{"compound": "CsPbI3", "space_group": "Cmcm", "system": "(110) surface, 9.0 Å film", "method": "GGA-PBEsol", "conduction band minimum below the vacuum level [eV]": 3.18}
{"compound": "K2SbBr5", "space_group": "C2", "system": "(001) surface, 15.7 Å film", "method": "r²SCAN", "conduction band minimum below the vacuum level [eV]": 3.85}
{"compound": "cubic TlAt(001) surface", "space_group": "Fm-3m, no. 225", "system": "10.5 Å film", "method": "HISS", "conduction band minimum below the vacuum level [eV]": 3.05}
{"compound": "tetragonal ZnGdAsO(100) surface", "space_group": "P4/nmm, no. 129", "system": "7.9 Å film", "method": "GGA-PBEsol", "conduction band minimum below the vacuum level [eV]": 3.01}
{"compound": "tetragonal MoAl2O6(100) surface", "space_group": "P4_2/mnm, no. 136", "system": "4.5 Å film", "method": "HSE12s", "conduction band minimum below the vacuum level [eV]": 5.49}
{"compound": "monoclinic SnSSe", "space_group": "P2/m, no. 10", "system": "nanosheet, 2 layers", "method": "HSEsol", "conduction band minimum below the vacuum level [eV]": 5.09}
{"compound": "tetragonal Ag2SiAs2(110) surface", "space_group": "I-42d, no. 122", "system": "12.0 Å film", "method": "HSE", "conduction band minimum below the vacuum level [eV]": 3.81}
{"compound": "rhombohedral Ni2TiHfSi2(11-20) surface", "space_group": "R3m, no. 160", "system": "4.0 Å film", "method": "r²SCAN", "conduction band minimum below the vacuum level [eV]": 3.75}
{"compound": "monoclinic AlAuS2(110) surface", "space_group": "P2/c, no. 13", "system": "9.4 Å film", "method": "HSE", "conduction band minimum below the vacuum level [eV]": 4.65}
{"compound": "monoclinic ordered PbS0.5Te0.5(001) surface", "space_group": "C2/m, no. 12", "system": "14.3 Å film", "method": "r2SCAN+rVV10", "conduction band minimum below the vacuum level [eV]": 3.48}
{"compound": "monoclinic Al2Ga3P2Sb3(010) surface", "space_group": "Cm, no. 8", "system": "6.2 Å film", "method": "PBEsol+D3(BJ)", "conduction band minimum below the vacuum level [eV]": 4.78}
{"compound": "orthorhombic K2BC3N3(010) surface", "space_group": "Fdd2, no. 43", "system": "10.0 Å film", "method": "LDA", "conduction band minimum below the vacuum level [eV]": 1.61}
{"compound": "tetragonal CuRbCl3(100) surface", "space_group": "I4/mmm, no. 139", "system": "10.2 Å film", "method": "r²SCAN", "remark": "doubtful: the k-mesh, or the interpolation on it, may be too coarse", "conduction band minimum below the vacuum level [eV]": 6.34}
{"compound": "hexagonal MoSeTe", "space_group": "P6_3mc, no. 186", "system": "nanosheet, 2 layers", "method": "sX-LDA", "remark": "doubtful", "conduction band minimum below the vacuum level [eV]": 5.19}
{"compound": "tetragonal HgPdCs2Cl6(100) surface", "space_group": "I4/mmm, no. 139", "system": "3.7 Å film", "method": "GGA-PBEsol", "conduction band minimum below the vacuum level [eV]": 4.15}
{"compound": "hexagonal LiO(11-20) surface", "space_group": "P-6m2, no. 187", "system": "7.8 Å film", "method": "r²SCAN", "conduction band minimum below the vacuum level [eV]": 2.32}
{"compound": "BeZnS2", "space_group": "Cm", "system": "(010) surface, 3.6 Å film", "method": "r²SCAN", "conduction band minimum below the vacuum level [eV]": 2.47}
{"compound": "orthorhombic HgCaSrP2(110) surface", "space_group": "Cmc2_1, no. 36", "system": "12.3 Å film", "method": "r²SCAN", "conduction band minimum below the vacuum level [eV]": 2.15}
{"compound": "orthorhombic AlOCl", "space_group": "Pca2_1, no. 29", "system": "nanosheet, 2 layers", "method": "LDA", "conduction band minimum below the vacuum level [eV]": 4.07}
{"compound": "tetragonal InKTe2(100) surface", "space_group": "I4/mcm, no. 140", "system": "12.8 Å film", "method": "HISS+SOC", "conduction band minimum below the vacuum level [eV]": 3.72}
{"compound": "tetragonal ordered Ga0.2Al0.8N(110) surface", "space_group": "I4/m, no. 87", "system": "9.1 Å film", "method": "vdW-DF3-opt2", "conduction band minimum below the vacuum level [eV]": 3.06}
{"compound": "K2CdSbH", "space_group": "P21/m", "system": "(100) surface, 14.1 Å film", "method": "LDA", "conduction band minimum below the vacuum level [eV]": 0.87}
{"compound": "monoclinic HfSSe", "space_group": "C2/m, no. 12", "system": "nanosheet, 3 layers", "method": "vdW-DF-cx", "conduction band minimum below the vacuum level [eV]": 5.25}
{"compound": "hexagonal ScLaO3(11-20) surface", "space_group": "P-6m2, no. 187", "system": "14.8 Å film", "method": "mBEEF", "conduction band minimum below the vacuum level [eV]": 4.03}
{"compound": "orthorhombic ordered Hg0.5Zn0.5Te(100) surface", "space_group": "Pmn2_1, no. 31", "system": "6.6 Å film", "method": "LDA", "conduction band minimum below the vacuum level [eV]": 3.99}
{"compound": "tetragonal SnHgNa2Se4(100) surface", "space_group": "I-4, no. 82", "system": "16.8 Å film", "method": "r2SCAN+D3(BJ)", "conduction band minimum below the vacuum level [eV]": 4.23}
{"compound": "trigonal Rb2FrBr3(10-10) surface", "space_group": "P-3m1, no. 164", "system": "17.1 Å film", "method": "HSE", "conduction band minimum below the vacuum level [eV]": 1.62}
{"compound": "CsTl2NbTe4", "space_group": "I-42m", "system": "(001) surface, 13.5 Å film", "method": "HSE", "conduction band minimum below the vacuum level [eV]": 3.39}
{"compound": "orthorhombic Bi2ZnBa2(100) surface", "space_group": "Cmc2_1, no. 36", "system": "9.7 Å film", "method": "HISS", "conduction band minimum below the vacuum level [eV]": 2.91}
{"compound": "Ti2Fe3Sb2", "space_group": "R3m", "system": "(11-20) surface, 10.4 Å film", "method": "GGA-PBEsol", "conduction band minimum below the vacuum level [eV]": 4.14}
{"compound": "rhombohedral PbSrSe2(11-20) surface", "space_group": "R-3m, no. 166", "system": "6.5 Å film", "method": "HSE", "conduction band minimum below the vacuum level [eV]": 3.20}
{"compound": "rhombohedral Zn3CdSe2Te2(11-20) surface", "space_group": "R3m, no. 160", "system": "6.3 Å film", "method": "r²SCAN", "conduction band minimum below the vacuum level [eV]": 3.56}